DFT results

| Compound | Symmetry | System | expt. | Functional | Remark | Result |
|---|---|---|---|---|---|---|
| CaPbSn2Te4 | P2/m | - | - | GGA-PBEsol | doubtful | hole eff. mass (directional harmonic avg.) 0.071 mₑ |
| SiTe2 (silicon ditelluride) | P2_1/c, monoclinic | - | SiTe2 (phase not stated): density 4.39 g/cm³ | r2SCAN+D3(BJ) | - | lattice parameter a 6.749 Å; cell length b 9.149 Å; unit-cell edge length c 6.635 Å; volumetric mass density 4.655 g/cm³; mean nearest-neighbor separation 2.514 Å; β (conventional cell) 99.40 deg |
| La-Y-In-Al compound LaYInAl | F-43m, cubic | lattice parameters set to LaYInZn values | - | rev-vdW-DF2 | - | DOS within ~0.2 eV of EF 0.454 states/eV per atom; ⟨vF⟩ 4.599 10⁵ m/s |
| Co-Pt-Ni compound Co3PtNi2 | P3m1, trigonal | - | - | HSE | doubtful: the cell isn't fully relaxed | DOS within ~0.2 eV of EF 0.491 states/eV per atom; degree of spin polarisation around EF -48.42 %; largest single-site spin moment (m_max) 2.230 μB |
| AlPOS3 | P1 | - | - | HSE | - | ΔHf -1.13 eV/atom |
| Ba4C3F | Pm-3m, cubic | - | - | GGA-PBEsol | - | cell volume per atom 23.1 A^3/atom |
| SnGe7C4 | P3m1, trigonal | - | - | r²SCAN | - | theoretical band gap 0.00 eV |
| Zn6S3Se2Te | P3m1 | - | - | HISS | - | cell volume per atom 22.0 A^3/atom |
| potassium tin sulfide (KSnS3) | P-1, triclinic | - | - | HSE | - | theoretical band gap 2.48 eV |
| Al4SbN3 | P2_1, monoclinic | - | - | MS1 | - | cell volume per atom 14.4 A^3/atom |
| WAlO4 | C2/m | +0.5% biaxial strain in the (010) plane | - | DD-r2SCANH | - | theoretical Eg (direct) 2.889 eV |
| Mg-Ir-Ga compound MgIr2Ga | P4/mmm, tetragonal | - | - | PET-OMAD-S (machine-learned potential) | - | frequency of the lowest Γ-point optical mode (negative values denote imaginary frequencies) 82.75 cm-1 |
| Al3GaGeSb2Te | Cm, monoclinic | - | - | GGA-PBEsol | - | incompressibility 53 GPa |
| PbZnS2 | Pmn21 | at 2 GPa | - | HSEsol | - | theoretical Eg (direct) 1.487 eV |
| W2Re2TeSSe6 | Pm, monoclinic | - | - | r2SCAN+rVV10 | - | cell volume per atom 20.9 A^3/atom |
| Co-Mn compound CoMn7 | Fm-3m, cubic | lattice parameters set to CoNi7 values | - | BLYP | - | DOS within ~0.2 eV of EF 1.434 states/eV per atom; largest single-site spin moment (m_max) 0.002 μB |
| tin silicide (SnSi3) | Fmm2, orthorhombic | - | - | GGA-PBEsol | - | cell volume per atom 24.5 A^3/atom |
| Ta-Pd-Cu compound TaPdCu4 | F-43m, cubic | - | - | GGA-PBEsol | - | frequency of the lowest Γ-point optical mode (negative values denote imaginary frequencies) 104.1 cm-1; electron-phonon coupling strength λ 0.523; mean free path of electrons at 300 K 2.819 nm |
| CuGa3P2Te2 | P-4m2, tetragonal | lattice parameters set to CuIn3P2Te2 values | - | GGA-PBEsol | - | frequency of the lowest Γ-point optical mode (negative values denote imaginary frequencies) 54.61 cm-1 |
| thallium calcium rhodium iodide (TlCaRhI6) | P312, trigonal | - | - | GGA-PBEsol | doubtful | mean high-frequency relative permittivity 6.303; n∞ (orientational average) 2.511 |
| rubidium chromium sulfide (RbCrS2) | R3m, rhombohedral | (10-10) biaxial strain, ε = -1% | - | SevenNet-l3i5 (machine-learned potential) | - | E(ε) − E(0) 1.461 meV atom⁻¹; avg. in-plane stress (+ = tension) -1.079 GPa |
| yttrium indium nitride (Y3InN) | Pm-3m, cubic | (001) biaxial strain, ε = +0.75% | - | BEEF-vdW | - | DOS within ~0.2 eV of EF 0.429 states/eV per atom; E(ε) − E(0) 1.466 meV atom⁻¹; avg. in-plane stress (+ = tension) 1.395 GPa |
| M-yttrium tantalate | C2/c, monoclinic | uniaxial [100] strain of +3% | - | HSE06+BSE | - | binding energy E_bind of the lowest momentum-direct exciton 0.825 eV; photon energy of the first optically allowed exciton resonance 5.481 eV; n_BSE(589 nm) 2.151 |
| CsMgBi | P4/nmm | - | - | HSE | - | lattice parameter a 5.035 Å; unit-cell edge length c 9.186 Å; volumetric mass density 5.222 g/cm³; mean nearest-neighbor separation 3.302 Å; Cs–neighbour distance averaged over the 13 closest atoms 4.171 Å |
| Al-W-Mo compound Al3W2Mo | P2/m, monoclinic | - | - | r²SCAN | - | frequency of the lowest Γ-point optical mode (negative values denote imaginary frequencies) 68.51 cm-1 |
| rutile tin dioxide | P4_2/mnm, tetragonal | strained +4.5% in shear between [001] and [110] | unstrained SnO2 (tetragonal, P42/mnm): band gap 3.6 eV | HSE | - | theoretical band gap 2.77 eV |
| titanium zirconium germanide (TiZrGe) | P4/nmm, tetragonal | lattice parameters set to TiVGe values | - | DFT-LDA | doubtful: the average over energy may be far from the value at the Fermi level itself, and can even change the other way | DOS within ~0.2 eV of EF 0.568 states/eV per atom |
| BeZn7S5Se3 | P3m1 | - | - | GGA-PBEsol | - | ε(0) 9.2 |
| BeSe (beryllium selenide) | P4/nmm, tetragonal | uniaxial [100] strain of +0.5% | unstrained BeSe (adamantine, F-43m): band gap 4.3 eV (300 K) | HSE06+D3 | - | theoretical band gap 3.57 eV |
| InAl3N2As2 | Cm, monoclinic | - | - | rVV10 | - | DOS within ~0.2 eV of EF 0.116 states/eV per atom |
| Zr2TiS3H3Cl3 | Cm, monoclinic | - | - | rVV10 | - | conduction-band effective mass 1.71 mₑ |
| rubidium lead sulfide (Rb2Pb2S3) | C2/m, monoclinic | - | - | GGA-PBEsol | - | cell volume per atom 33.5 A^3/atom |